We ran PBE+D3(BJ) on a sheet of tantalum(IV) sulfide (parallel-stacked bilayer with S in the hollow position) and found that its vacuum work function is 5.9 eV.